Simulation summary

According to RPA@r²SCAN, PdV2 (space group Cmcm, No. 63) has an energy relative to the Fmmm order of 27.87 meV/atom.
According to LDA, Nb2Ni (space group Cmmm) (Amm2 order) (remark: doubtful: it includes the strain energy of another functional's geometry) has an energy relative to the Fmmm order of 93.23 meV/atom.
At the vdW-DF3-opt1 level, AgCu3O4 (space group Cmmm, No. 65) (remark: doubtful: it includes the strain energy of another functional's geometry) shows an energy relative to the Fmmm order of 24.59 meV/atom.
At the r²SCAN level, Ca2Cs2H2Cl3F (space group Cmme, No. 67) shows an energy relative to the Fmmm order of -2.643 meV/atom.